Simulation summary

| Formula | Space group | Theory | Average atomic basin volume of barium from Bader analysis [Å³] | Average atomic basin volume of lanthanum from Bader analysis [Å³] | Average atomic basin volume of cobalt from Bader analysis [Å³] | Average atomic basin volume of oxygen from Bader analysis [Å³] |
|---|---|---|---|---|---|---|
| Ba2La2Co4O11 | P2/m | r2SCAN+U | 21.3 | 17.0 | 8.4 | 12.0 |